Calculated properties

compound; space group; system; theory; remark; result
cubic Rb3SbBr6; Fm-3m; -; r²SCAN; -; "density 3.315 g/cm³; average nearest-neighbour interatomic distance 3.119 angstrom; lattice constant a 11.98 angstrom; average first-shell bond length around the Rb site 4.032 angstrom"
pyrite-type MgSe2; Pa-3; -; GGA-PBEsol; -; "density 4.567 g/cm³; average nearest-neighbour interatomic distance 2.492 angstrom; lattice constant a 6.423 angstrom; average nearest-neighbor distance at the 4-coordinate Se site 2.625 angstrom"
tetragonal IrPd2; I4/mmm; -; r²SCAN; -; "density 15.25 g/cm³; average nearest-neighbour interatomic distance 2.722 angstrom; lattice constant a 2.751 angstrom; c 11.65 angstrom; average nearest-neighbor distance at the 12-coordinate Ir site 2.731 angstrom"
Mg2NaAlTe4; I-42m; -; GGA-PBEsol; -; "density 3.774 g/cm³; average nearest-neighbour interatomic distance 2.711 angstrom; lattice constant a 6.754 angstrom; c 11.75 angstrom; average nearest-neighbor distance at the 4-coordinate Na site 3.023 angstrom"
monoclinic Pb2Sn2HgS5; Cm; 50% unlike-species pairs, Cm ordering; r²SCAN; -; "density 6.492 g/cm³; average nearest-neighbour interatomic distance 2.644 angstrom; lattice constant a 34.22 angstrom; unit-cell parameter b 4.198 angstrom; c 7.328 angstrom; interaxial angle β in the conventional cell 100.1 °"
InGaSe2; P42/m; -; HSE; -; "density 3.667 g/cm³; average nearest-neighbour interatomic distance 2.634 angstrom; lattice constant a 7.190 angstrom; c 6.000 angstrom; average nearest-neighbor distance at the 2-coordinate In site 3.277 angstrom"
monoclinic Al3AsSb2; Cm; -; GGA-PBEsol; -; "density 5.170 g/cm³; average nearest-neighbour interatomic distance 2.669 angstrom; lattice constant a 5.571 angstrom; unit-cell parameter b 5.544 angstrom; c 8.738 angstrom; interaxial angle β in the conventional cell 108.0 °"
monoclinic Au8Zn2In; C2/m; -; r²SCAN; -; "density 15.91 g/cm³; average nearest-neighbour interatomic distance 2.716 angstrom; interaxial angle β in the conventional cell 108.4 °"
trigonal Ac2SeTeH2; P-3m1; -; HSE; -; "density 7.819 g/cm³; average nearest-neighbour interatomic distance 2.771 angstrom; lattice constant a 4.340 angstrom; c 8.628 angstrom; average nearest-neighbor distance at the 3-coordinate H site 2.506 angstrom"
Ga4Se3S; Pm; -; HSE06+D3; -; "density 4.659 g/cm³; average nearest-neighbour interatomic distance 2.411 angstrom"
tetragonal RaCrS2; P4/nmm; magnetic moments reversed on every other (100) plane; r²SCAN; -; "density 5.592 g/cm³; average nearest-neighbour interatomic distance 2.646 angstrom"
monoclinic FeNb2Se6; C2/m; -; rVV10; -; "density 5.854 g/cm³; average nearest-neighbour interatomic distance 2.518 angstrom; lattice constant a 12.79 angstrom; unit-cell parameter b 3.423 angstrom; c 10.54 angstrom; interaxial angle β in the conventional cell 118.5 °"
hexagonal Hf3Zr3CoBi2; P-62m; -; r²SCAN; -; "density 10.99 g/cm³; average nearest-neighbour interatomic distance 2.824 angstrom; lattice constant a 7.843 angstrom; c 3.647 angstrom; average nearest-neighbor distance at the 6-coordinate Co site 2.573 angstrom"
CdGaSiN3; Cc; -; r²SCAN; -; "density 5.947 g/cm³; average nearest-neighbour interatomic distance 1.856 angstrom; lattice constant a 9.743 angstrom; unit-cell parameter b 5.642 angstrom; c 5.125 angstrom; interaxial angle β in the conventional cell 90.02 °"
Ir8Cu; I4/mmm; -; r²SCAN; -; "density 21.07 g/cm³; average nearest-neighbour interatomic distance 2.675 angstrom; lattice constant a 8.116 angstrom; c 3.832 angstrom; average nearest-neighbor distance at the 12-coordinate Ir site 2.705 angstrom"
Ca2SnO4; I4/mmm; -; HSE; -; "density 4.540 g/cm³; average nearest-neighbour interatomic distance 2.064 angstrom; lattice constant a 4.009 angstrom; c 11.97 angstrom; average nearest-neighbor distance at the 9-coordinate Ca site 2.695 angstrom"
hexagonal Hf3TiP4; P-6m2; 50% unlike-species pairs, P-6m2 ordering; r²SCAN; -; "density 8.484 g/cm³; average nearest-neighbour interatomic distance 2.548 angstrom; lattice constant a 3.625 angstrom; c 24.33 angstrom"
monoclinic Lu4AlSiNO8; P21/c; -; GGA-PBEsol; -; "density 7.802 g/cm³; average nearest-neighbour interatomic distance 1.897 angstrom; lattice constant a 7.422 angstrom; unit-cell parameter b 10.20 angstrom; c 10.69 angstrom; interaxial angle β in the conventional cell 109.2 °"
Mg4Cu2S5O; C2/m; -; GGA-PBEsol; -; "density 3.338 g/cm³; average nearest-neighbour interatomic distance 2.208 angstrom; lattice constant a 6.279 angstrom; unit-cell parameter b 13.12 angstrom; c 4.988 angstrom; interaxial angle β in the conventional cell 104.1 °"
CrCu3Al2; Cmmm; -; GGA-PBEsol; -; "density 6.383 g/cm³; average nearest-neighbour interatomic distance 2.571 angstrom; lattice constant a 3.862 angstrom; unit-cell parameter b 11.65 angstrom; c 3.429 angstrom; average first-shell bond length around the Cu site 2.713 angstrom"
monoclinic HfSnPt2S8; P2/m; -; r2SCAN+rVV10; -; "density 6.264 g/cm³; average nearest-neighbour interatomic distance 2.431 angstrom; lattice constant a 6.109 angstrom; unit-cell parameter b 3.603 angstrom; c 11.37 angstrom; interaxial angle β in the conventional cell 90.32 °"
trigonal Al4NP2As; P3m1; -; r²SCAN; -; "density 2.934 g/cm³; average nearest-neighbour interatomic distance 2.201 angstrom; lattice constant a 3.723 angstrom; c 24.40 angstrom; average first-shell bond length around the Al site 2.280 angstrom"
MnPt2Co; I4/mmm; -; GGA-PBEsol; not the ground state; "density 15.70 g/cm³; average nearest-neighbour interatomic distance 2.651 angstrom; lattice constant a 3.794 angstrom; c 7.407 angstrom; average nearest-neighbor distance at the 12-coordinate Pt site 2.661 angstrom"
monoclinic SrPtAl2; P21/m; -; r²SCAN; -; "density 6.255 g/cm³; average nearest-neighbour interatomic distance 2.688 angstrom; lattice constant a 4.232 angstrom; unit-cell parameter b 7.313 angstrom; c 6.149 angstrom; interaxial angle β in the conventional cell 110.1 °"
CsCrSb2S7; C2; -; HSE; -; "density 3.119 g/cm³; average nearest-neighbour interatomic distance 2.460 angstrom; lattice constant a 9.373 angstrom; unit-cell parameter b 10.31 angstrom; c 7.240 angstrom; interaxial angle β in the conventional cell 96.67 °"
NaBaHfNbO6; F-43m; -; r²SCAN; -; "density 6.523 g/cm³; average nearest-neighbour interatomic distance 2.177 angstrom; lattice constant a 8.130 angstrom; average nearest-neighbor distance at the 12-coordinate Ba site 2.875 angstrom"
orthorhombic Cd3Be2S5; Imm2; -; r²SCAN; -; "density 4.198 g/cm³; average nearest-neighbour interatomic distance 2.253 angstrom; lattice constant a 3.784 angstrom; unit-cell parameter b 19.13 angstrom; c 5.634 angstrom; average first-shell bond length around the S site 2.159 angstrom"
tetragonal Mn2FePtCo2; P4mm; -; GGA-PBEsol; -; "density 10.91 g/cm³; average nearest-neighbour interatomic distance 2.468 angstrom; lattice constant a 2.863 angstrom; c 8.894 angstrom; average nearest-neighbor distance at the 12-coordinate Co site 2.586 angstrom"
rhombohedral Ag3Mn3VTe8; R-3m; -; GGA-PBEsol; -; "density 7.206 g/cm³; average nearest-neighbour interatomic distance 2.764 angstrom; lattice constant a 7.714 angstrom; c 20.93 angstrom; average first-shell bond length around the Te site 2.816 angstrom"
tetragonal BaMn2Ge2; I4/mmm; magnetic moments reversed on every other (100) plane; GGA-PBEsol; -; "density 6.344 g/cm³; average nearest-neighbour interatomic distance 2.636 angstrom"
rhombohedral Zr2AgGa3; R-3m; -; r²SCAN; -; "density 7.911 g/cm³; average nearest-neighbour interatomic distance 2.787 angstrom; lattice constant a 5.321 angstrom; average nearest-neighbor distance at the 6-coordinate Ag site 2.633 angstrom"
HfTa3O6; R-3; -; r²SCAN; -; "density 9.773 g/cm³; average nearest-neighbour interatomic distance 2.046 angstrom; lattice constant a 8.131 angstrom; c 14.55 angstrom; average nearest-neighbor distance at the 5-coordinate Ta site 2.141 angstrom"